[one-shot HSE06 on r2SCAN+rVV10 orbitals and geometries] a free-standing (111) film of 5 cation layers cut from monoclinic (P21/c) ZrO2, at +1.5% biaxial strain, bare (remark: not checked against measurements): γ_surf (mean of both faces, relative to the equally strained crystal) = 1.30 J/m^2, formation energy from unstrained monoclinic (P21/c) bulk = 426.9 meV per cation, ΔE_bulk of the parent crystal at the same strain vs. the strain-free m-phase (P21/c) = 13.3 meV per cation
[LAK on r2SCAN geometries] low-density amorphous InGaZnO4 (5.24 g/cm³), O atom (bonded to 2 In, 1 Ga and 1 Zn at 1.83 to 2.36 Å), defect-free quenched configuration #3 (remark: such values missed their lab check; a learned potential made the glass): C_Q(¹⁷O) = -2.20 MHz
[scalar-relativistic LDA] an isolated pair of neutral Sb and Ba atoms, lowest electronic state found, relative to the separate atoms (remark: not checked against measurements): potential energy of interaction with the atoms 0.8 Å apart = 775.6 eV, potential energy of interaction with the atoms 0.9 Å apart = 495.8 eV, potential energy of interaction with the atoms 1 Å apart = 320.6 eV, potential energy of interaction with the atoms 1.1 Å apart = 213.7 eV, potential energy of interaction with the atoms 1.2 Å apart = 146.3 eV, potential energy of interaction with the atoms 1.3 Å apart = 101.8 eV
[DFT-PBEsol] antipolar orthorhombic (Pbca) ZrO2 with Sn on 3.12% of cation sites and uncompensated O vacancies on 1.56% of O sites, zero stress, one Zr31SnO63 special quasirandom structure (SQS) (remark: not checked against measurements): pseudocubic short-axis length = 5.013 Å, intermediate pseudocubic lattice parameter = 5.085 Å, pseudocubic long-axis length = 5.256 Å
[r2SCAN on r2SCAN+rVV10 geometries] OH-terminated amorphous SiO2 (4.1 OH nm⁻²), C atom (in a molecule with no bond to the surface; bonded to 2 C and Si) of intact adsorbed SiPh(OMe)3, θ = 0.69 nm⁻² (remark: one small patch, and a learned potential made the glass; the surface is metastable, as it has a lower form): Bader effective charge of carbon in the ground state = -0.68 e, net Bader charge of the core-ionized carbon atom, core-hole charge included = -1.52 e, Bader electrons gained by the adsorbate upon core-hole creation (overestimates the charge transfer) = 0.06
[DFT-PBEsol] ruthenium silicide Ru2Si (#62), silicon atoms randomly occupying ruthenium lattice sites, concentration 9% on the ruthenium sublattice, 6.2 per 100 sites overall: rms displacement u_rms of atoms from their lattice sites = 0.25 Å, largest principal strain against the perfect crystal at equal volume (in any cell, uncertain by up to 2 points) = 2.5 %
[PBEsol + Boltzmann transport with a constant relaxation time] lanthanum cobalt silicide LaCoSi3 (#107), r2SCAN-optimized geometry (remark: the same calculation in r2SCAN missed its lab check on Hall coefficients for a constant mean free path): ordinary Hall coefficient for B ∥ a and ω_cτ ≪ 1 at 295 K (R_H < 0 for electrons) = 0.904 ×10⁻¹⁰ m³/C, ordinary weak-field Hall coefficient at 295 K with the field along the c axis (negative for electron-like carriers) = 1.62 ×10⁻¹⁰ m³/C, low-field ordinary Hall constant at 295 K, averaged over field directions (positive if hole-like) = 1.14 ×10⁻¹⁰ m³/C
[r2SCAN+rVV10] wurtzite GaN doped with 8.33% Y on the cation sites, (0001) growth plane, -1% biaxial strain, disorder represented by a single quasi-random Ga44Y4N48 supercell: V per cation = 23.25 Å^3, c/a axial ratio = 1.639, u_avg (wurtzite internal parameter) = 0.3763, in-plane film stress, averaged over the two in-plane directions (tensile > 0) = -4.0 GPa
[r2SCAN with HSE06 band edges] ferroelectric LiNbO3 (R3c), P on O's site (remark: the host's gap is unsure; this method missed its lab check): charge-state transition level (+3/-1) referenced to the VBM = 3.98 eV, charge-state transition level (+3/-1) under the CBM = 1.05 eV
[ωB97M-V//ωB97X-D3(BJ)] the gas-phase dissociation SF5⁺ → SF4 + F⁺ (remark: not checked against measurements): ΔE_diss(0 K) = 9.42 eV
[r2SCAN+rVV10] monoclinic ZrO2, space group P21/c, doped with beryllium (3.12% of cation sites) and containing 1.56% compensating oxygen vacancies, coherent with the (111) plane of the polar phase at 0% biaxial strain, in its own most stable orientation, one SQS supercell (Zr31BeO63) (remark: the monoclinic phase is strongly distorted): effective coordination number of beryllium = 3.0, average bond distance of Be to its bonded neighbors = 1.577 Å, effective coordination number of zirconium = 6.2, average bond distance of Zr to its bonded neighbors = 2.132 Å, effective coordination number of oxygen = 3.1, average bond distance of O to its bonded neighbors = 2.107 Å
[PBE0-D3(BJ)//ωB97X-D3(BJ)] gas-phase dissociative ionization e⁻ + SbCl2(NHMe) → SbCl2 + NHMe⁺ (rearranged) + 2 e⁻ (remark: not checked against measurements): reaction threshold energy from thermochemistry at 0 K = 8.63 eV
[ωB97X-D3(BJ)] gaseous SiMe2(OtBu)⁻, singlet, anion of: (tert-butoxo)dimethylsilicon: net atomic charge of silicon in the Hirshfeld scheme = -0.07 e, minimum Hirshfeld partial charge on any one CH3 ligand = -0.27 e, most positive Hirshfeld ligand charge q(CH3) = -0.26 e, Hirshfeld charge of the tert-butoxy group = -0.40 e
[DFT-r2SCAN] interstitial H in amorphous In-Ga-Zn-O with an In:Ga:Zn atomic ratio of 4:1:1, charge -1, hydroxyl O bonded to Ga at 1.91 Å and In at 2.28 and 2.61 Å, next O at 2.46 Å from H (remark: a learned potential made the glass; this method's wavenumbers just missed their lab check): O-H stretching vibration wavenumber without anharmonic correction = 3668 cm-1, bond length d(O-H) = 0.970 Å, net Bader charge of H = 0.56 e
[r2SCAN+rVV10] w-AlN with a 180° domain wall on (21-30), an IDB* broken by a kink at every 2.5 cells, which steps forward by shifting these kinks along, with both directions across the polar axis strained by +3% (remark: not checked against measurements): E_DW = 249.5 mJ/m², E_a for one-step motion of the whole domain wall, per unit area = 145.2 mJ/m², critical field for barrierless motion of the entire domain wall at 0 K = 20 MV/cm, domain-to-domain polarization change, ΔP = 241.7 μC/cm²
[harmonic free energies on RPBE//rev-vdW-DF2] O/ScSi(010) (adatom layer, Sc/Si-terminated surface, c < a < b), slab area 1.16 × 10⁻¹⁴ cm² per cell (remark: not checked against measurements; rough, and ignores reactions; a lower bound, as no denser layer was counted): equilibrium adsorbate coverage at 200 °C, p(O2) = 10 Pa = 16.3 per nm², equilibrium adsorbate coverage at 300 °C, p(O2) = 10 Pa = 16.3 per nm², equilibrium adsorbate coverage at 400 °C, p(O2) = 10 Pa = 16.3 per nm²
[a collision-limit estimate on ωB97M(2)//PBE0-D3(BJ)] the gas-phase reaction SnH3(OEt) → SnH3 + OEt (remark: not checked against measurements): upper limit of log10 k∞ (k∞ in s⁻¹) at 200 °C = -17.3, upper limit of log10 k∞ (k∞ in s⁻¹) at 300 °C = -11.0, upper limit of log10 k∞ (k∞ in s⁻¹) at 400 °C = -6.5
[optB88-vdW//rev-vdW-DF2] *Ta(CH3)3Cl2 + *AlI2 → *Ta(CH3)3Cl + *AlClI2 on Al-terminated Al3Ta(110) (remark: the same calculation in rev-vdW-DF2 missed its lab check; an adsorbed state has a lower form, perhaps behind a barrier; only an estimate, as no saddle converged): activation energy E_a (reference: reactants adsorbed separately) = 0.28 eV
[CCSD(T)//ωB97X-D3(BJ)] gas-phase dissociative electron attachment e⁻ + SiHMeCl → SiHMe⁻ + Cl (remark: not checked against measurements): reaction threshold energy from thermochemistry at 0 K = 2.98 eV
[DFT-r2SCAN] PdBi (P63/mmc): unit-cell edge length a = 4.266 Å, lattice parameter c = 5.744 Å [measured: a = 4.23, c = 5.69 Å (sobolevskite)]
[r2SCAN+rVV10] otherwise clean GaAs(111)A-2×2, reaction CH3* → CH3(g) (desorption of a radical) at a surface Ga atom, with a bare neighbouring As atom, 1.66 nm² surface cell (remark: not checked against measurements): E_des = 1.50 eV
[DFT-HSE06] O_i near the a-HfO2/a-In3GaZn2O8 interface, 5.8 Å into the amorphous In3GaZn2O8 from interface 2, bonded to 1 O at charge +2, bonded to 1 Ga + 2 In + 1 Zn at charge -2 (remark: one site in one model; the defect moves or rebonds away from this site): integrated spin density in charge state 0 = 0.00 μ_B, nearest-neighbour distance of the O atom (O–Ga), q = 0 = 1.885 Å, intrinsic atomic orbital charge, O atom, q = 0 = -0.93 e
[DFT-r2SCAN] Cu-site Sn at the symmetric tilt grain boundary with (101) boundary plane and [010] tilt axis in θ-CuAl2, solute replacing Cu at the GB plane, 0.92 nm² of boundary per solute atom (remark: not checked against measurements; a lower structure of the clean boundary exists): E_seg vs. substitutional solute in bulk CuAl2 (E_seg < 0: segregation favored) = -0.45 eV
[r2SCAN+rVV10] SiHMe3 adsorbed on β-Si3N4(0001) with 6.0 NH2 and 6.0 NH per nm², adsorbed without dissociation, 0.67/nm²: Bader charge on the adsorbate (net, positive for electron loss) = -0.01 e, change in vacuum level on adsorption = 0.24 eV
[r2SCAN+rVV10] clean Si(001)-(2×1) under +1.5% biaxial strain, reaction BH3(g) → BH2* + H* (dissociative adsorption) at the two atoms of one dimer (bare Si and bare Si), slab model with a 2.44 nm² lateral cell (remark: not checked against measurements): adsorption energy of the reactant before it reacts (negative values mean binding) = -2.23 eV, energy change on going from the separated reactants to the product = -2.19 eV
[DFT-PBEsol] O at the (21-31) twin boundary in hcp Ru, one segregated atom for every 0.93 nm² of boundary (remark: only its sign in r2SCAN was checked against measurements): Rice-Wang strengthening energy per solute atom (positive = strengthening, negative = embrittling), solute left at its as-cleaved site = -2.38 eV
[r2SCAN+rVV10//rev-vdW-DF2] the reaction SiHOC(CH3)(CHC(CH3)(O))* → acac* + SiH* on Mo(110), acac: acetylacetonate (remark: not checked against measurements): ΔE of reaction with adsorbates at infinite separation = -0.88 eV
[rev-vdW-DF2 on r2SCAN+rVV10 geometries] glassy In2O3, reaction In-O + HF → In-F + H-O of one molecule with one In-O bond, at a typical 2.14 Å bond making In–O–In angles of 100° and 118°, target In bonded to 6 O, leaving O to 3 In (remark: the same calculation in r2SCAN+rVV10 missed its lab check on reaction energies; a learned potential made the glass; other bonds change too; the search is unsure in glasses with a metal; the molecule falls apart with no barrier; the attacked bond doesn't fully break): Δ_rE relative to the infinitely separated molecule and glass, negative if exoergic = 0.26 eV
[DFT-r2SCAN] amorphous In-Ga-Zn-O (In:Ga:Zn = 2:1:3), O atom (bonded to 1 In, 1 Ga and 2 Zn; 3.05 Å from the defect) at interstitial H (charge -1; as a hydroxyl; nearest metals Zn at 2.4 Å, Zn at 2.5 Å, In at 2.6 Å, In at 2.6 Å and In at 2.7 Å) (remark: not checked against measurements; a learned potential made the glass; metals trap two of the electrons, and in HSE06 such forms are almost never as stable as charge +1; includes a lasting rearrangement of the glass; without the cell's charged background, about 0.2 eV higher per unit of positive charge; with the core hole its sign may differ): ΔE_B(O 1s, initial state) with respect to the pristine-film O average = 0.59 eV, O 1s binding energy shift without final-state effects, relative to the same atom in the absence of the defect = -0.13 eV
[B2GP-PLYP-D3(BJ)//ωB97X-D3(BJ)] gas-phase electron-impact dissociative ionization W(OH) + e⁻ → W⁺ + OH + 2e⁻ (remark: not checked against measurements; a ground state's spin is unsure): reaction threshold energy from thermochemistry at 0 K = 12.16 eV
[rev-vdW-DF2] decomposition of surface-bound WOF4 to surface-bound WOF3 and fluorine adatom on W(110): length of the breaking W-F bond in the transition state = 2.90 Å, imaginary frequency of the transition state (magnitude, rigid slab) = 78 cm-1, Q_ads^TS (Bader, net) = -1.66 e, change in forward activation energy on including zero-point energy = -0.01 eV
[transition-state theory on optB88-vdW//r2SCAN+rVV10] amorphous Ta2O5 surface with an OH density of 4.7 nm⁻², reaction Ru(tmm)(CO)3 → Ru(tmm)(CO)2* + CO (Ru(tmm)(CO)3 = tricarbonyl(trimethylenemethane)ruthenium) at a full inhibitor layer of aniline (bound by aniline + OH* → C6H6N* + H2O; 3.9 per nm²), less one molecule per cell,, 1.27 nm² surface unit cell, gas-phase pressure of 10 Pa (remark: not checked against measurements; one patch of a glass that a learned potential made; the slab has a lower form; with estimated vibrations): log10 of the rate constant from the adsorbed state in s⁻¹ at 250 °C = -4.8